amorphous SiO2 with 4.1 OH per nm², reaction Ru(tmm)(CO)3 → Ru(tmm)(CO)2* + CO (Ru(tmm)(CO)3 = tricarbonyl(trimethylenemethane)ruthenium) at a full inhibitor layer of 1,2,4-triazole (bound by triazole + OH* → C2H2N3* + H2O; 3.4 per nm²), less one molecule per cell,, 1.45 nm² cell, gas at 10 Pa by transition-state theory on ωB97M-V//r2SCAN+rVV10 (remark: not checked against measurements; one patch of a glass that a learned potential made; the slab has a lower form; with estimated vibrations) => log10 of the forward rate constant from the adsorbed state (s⁻¹) at 250 °C -4.7
clean Ru(0001) surface, reaction Hf(NMe2)4 → Hf(NMe2)3* + NMe2* (Hf(NMe2)4 = tetrakis(dimethylamido)hafnium) at a full inhibitor layer of butanal (bound by butanal → C4H7O* + ½ H2; 3.8 per nm²), 1.57 nm² supercell, gas pressure 10 Pa by transition-state theory on optB88-vdW//r2SCAN+rVV10 (remark: not checked against measurements; the inhibitors move aside, over an unknown barrier; with estimated vibrations) => log10 of the forward rate constant from the adsorbed state (s⁻¹) at 250 °C -14.0
amorphous HfO2 with 6.7 OH/nm², reaction Hf(NMe2)4 → HfC8H24N4(H)* (in which the surface's O-H bond parts, with what it took from the surface in brackets; Hf(NMe2)4 = tetrakis(dimethylamido)hafnium) at a full inhibitor layer of 1,3-dimethylimidazol-2-ylidene (bound by IMe + H* → C5H9N2*; 0.8 per nm²), 1.19 nm² supercell, gas pressure 10 Pa by transition-state theory on HSE06-D3(BJ)//r2SCAN+rVV10 (remark: not checked against measurements; crowded by its periodic images; one patch of a glass that a learned potential made; with estimated vibrations) => log10 of the forward rate constant from the adsorbed state (s⁻¹) at 250 °C 9.6
clean Cu(111) surface, reaction [C2H3O2]* + MoO2Cl2 → Cl* + [C2H3O2]MoO2Cl* at a full inhibitor layer of acetic acid (bound by AcOH → C2H3O2* + ½ H2; 6.7 per nm²), 1.48 nm² supercell, gas pressure 10 Pa by transition-state theory on optB88-vdW//r2SCAN+rVV10 (remark: not checked against measurements; from a constrained structure, not a true saddle; the top may be a constrained point on the way into the layer; with estimated vibrations) => log10 of the forward rate constant from the adsorbed state (s⁻¹) at 400 °C 8.0
amorphous Ta2O5 with 4.7 OH/nm², reaction HfCp2Cl2 → Hf(C5H5)2Cl* + Cl* (HfCp2Cl2 = dichlorobis(cyclopentadienyl)hafnium), 1.27 nm² supercell, gas pressure 10 Pa by transition-state theory on ωB97M-V//r2SCAN+rVV10 (remark: r2SCAN+rVV10 missed its lab check on sticking probabilities; one patch of a glass that a learned potential made; the slab has a lower form) => log10 of the forward rate constant from the adsorbed state (s⁻¹) at 250 °C 6.8
clean Mo(110) surface, reaction MoCl5 → MoCl4* + Cl* at a full inhibitor layer of butyl(dimethylamino)dimethylsilane (bound by SiMe2(nBu)(NMe2) → SiC8H20N* + ½ H2; 2.0 per nm²), less one molecule per cell,, 1.54 nm² supercell, gas pressure 10 Pa by transition-state theory on rev-vdW-DF2//r2SCAN+rVV10 (remark: not checked against measurements; from a constrained structure, not a true saddle; its electronic state is in doubt; with estimated vibrations) => log10 of the forward rate constant from the adsorbed state (s⁻¹) at 400 °C 12.3
amorphous Si3N4, surface groups: 4.3 NH2/nm² + 4.3 NH/nm², reaction N-H* + HfCp2Me2 → N-Hf(C5H5)Me2* + CpH (HfCp2Me2 = bis(cyclopentadienyl)dimethylhafnium), 1.16 nm² supercell, gas pressure 10 Pa by transition-state theory on optB88-vdW//r2SCAN+rVV10 (remark: r2SCAN+rVV10 missed its lab check on sticking probabilities; an approximate top, which may be no true saddle; its edge-sharing tetrahedra may be unusually reactive; one patch of a glass that a learned potential made; the slab has a lower form; with estimated vibrations) => log10 of the forward rate constant from the adsorbed state (s⁻¹) at 250 °C -5.5
amorphous Al2O3 with 7.2 OH/nm², reaction OctSH → C8H17S* + H* (by S-H scission; OctSH = 1-octanethiol), 2.22 nm² supercell, gas pressure 10 Pa by transition-state theory on HSE06-D3(BJ)//r2SCAN+rVV10 (remark: r2SCAN+rVV10 missed its lab check on sticking probabilities; one patch of a glass that a learned potential made; the slab has a lower form; with estimated vibrations) => log10 of the forward rate constant from the adsorbed state (s⁻¹) at 250 °C 6.4
clean W(110) surface, reaction [C5H7O2]* + Mo(CO)6 → [C5H7O2]Mo(CO)5* + CO at a full inhibitor layer of acetylacetone (enol) (bound by Hacac → C5H7O2* + ½ H2; 2.7 per nm²), 1.48 nm² supercell, gas pressure 10 Pa by transition-state theory on rev-vdW-DF2//r2SCAN+rVV10 (remark: not checked against measurements; with estimated vibrations) => log10 of the forward rate constant from the adsorbed state (s⁻¹) at 250 °C -9.2
amorphous TiO2 with 4.1 OH/nm², reaction O-H* + Hf(MeCp)2Me2 → O-Hf(MeCp)Me2* + MeCpH (Hf(MeCp)2Me2 = dimethylbis(methylcyclopentadienyl)hafnium), 1.46 nm² supercell, gas pressure 10 Pa by transition-state theory on HSE06-D3(BJ)//r2SCAN+rVV10 (remark: r2SCAN+rVV10 missed its lab check on sticking probabilities; an upper limit; one patch of a glass that a learned potential made; with estimated vibrations) => log10 of the forward rate constant from the adsorbed state (s⁻¹) at 250 °C 1.3
TiN(100) (clean surface), reaction HfCl4 → HfCl3* + Cl* at a full inhibitor layer of butanal (bound by butanal → C4H7O* + ½ H2; 5.6 per nm²), less one molecule per cell,, 1.78 nm² supercell, gas pressure 10 Pa by transition-state theory on optB88-vdW//r2SCAN+rVV10 (remark: not checked against measurements; from a constrained structure, not a true saddle; other bonds change too; with estimated vibrations) => log10 of the forward rate constant from the adsorbed state (s⁻¹) at 250 °C 11.6, log10 of the reverse rate constant in s⁻¹ at 250 °C 0.5, lg(rf / s⁻¹) per site, reverse reaction excluded, T = 250 °C 2.9
hydroxylated m-ZrO2(-111) with 4.5 × 10¹⁴ bridging OH/cm², reaction O-H* + Ru(PhEt)(Et-chd) → O-Ru(PhEt)(Et-chd·H)* (Ru(PhEt)(Et-chd) = (1-ethyl-1,4-cyclohexadiene)(ethylbenzene)ruthenium), 1.33 nm² supercell, gas pressure 10 Pa by transition-state theory on rev-vdW-DF2//r2SCAN+rVV10 (remark: this method missed its lab check on sticking probabilities; a lower path may exist; with estimated vibrations) => log10 of the forward rate constant from the adsorbed state (s⁻¹) at 250 °C -0.3
AlN(0001) with 3/4 ML NH2 and 1/4 ML NH3 on the top-layer Al atoms, reaction N-H* + HfCp(OMe)3 → N-Hf(OMe)3* + CpH (HfCp(OMe)3 = (cyclopentadienyl)trimethoxohafnium), 1.00 nm² supercell, gas pressure 10 Pa by transition-state theory on rev-vdW-DF2//r2SCAN+rVV10 (remark: this method missed its lab check on sticking probabilities; a lower path may exist; the polar slab has an unscreened field; with estimated vibrations) => log10 of the forward rate constant from the adsorbed state (s⁻¹) at 250 °C -5.5
Cu2O(100) model of the Cu native oxide, with 5.6 bridging OH sites per nm², reaction O-H* + HfCp2Cl2 → O-Hf(C5H5)Cl2* + CpH (HfCp2Cl2 = dichlorobis(cyclopentadienyl)hafnium), 1.43 nm² supercell, gas pressure 10 Pa by transition-state theory on HSE06-D3(BJ)//r2SCAN+rVV10 (remark: r2SCAN+rVV10 missed its lab check on sticking probabilities; with estimated vibrations) => log10 of the forward rate constant from the adsorbed state (s⁻¹) at 250 °C -0.8
w-CoO(0001) with a bridging OH density of 5.7 × 10¹⁴ cm⁻² (Co native oxide model), reaction MoCl5 → MoCl4* + Cl* at a full inhibitor layer of acetylacetone (enol) (bound by Hacac + OH* → C5H7O2* + H2O; 2.8 per nm²), less one molecule per cell,, 1.40 nm² supercell, gas pressure 10 Pa by transition-state theory on HSE06-D3(BJ)//r2SCAN+rVV10 (remark: not checked against measurements; its electronic state is in doubt; with estimated vibrations) => log10 of the forward rate constant from the adsorbed state (s⁻¹) at 400 °C 3.6
Si(100)-p(2×2) (bare surface, buckled dimers), reaction PH2(tBu) → PH2* + tBu* (PH2(tBu) = (tert-butyl)phosphine), 1.18 nm² supercell, gas pressure 10 Pa by transition-state theory on HSE06-D3(BJ)//r2SCAN+rVV10 (remark: r2SCAN+rVV10 missed its lab check on sticking probabilities; a higher saddle may lie on the way; a lower path may exist; with estimated vibrations) => log10 of the forward rate constant from the adsorbed state (s⁻¹) at 250 °C -3.9
W native oxide, modeled as a-WO3 with 4.1 OH/nm², reaction Hf(NMe2)4 → HfC8H24N4(H2)* (in which the surface's O-H bond parts, with what it took from the surface in brackets; Hf(NMe2)4 = tetrakis(dimethylamido)hafnium) at a full inhibitor layer of acetic acid (bound by AcOH + OH* → C2H3O2* + H2O; 3.4 per nm²), less one molecule per cell,, 1.46 nm² supercell, gas pressure 10 Pa by transition-state theory on HSE06-D3(BJ)//r2SCAN+rVV10 (remark: not checked against measurements; one patch of a glass that a learned potential made; with estimated vibrations) => log10 of the forward rate constant from the adsorbed state (s⁻¹) at 250 °C 4.7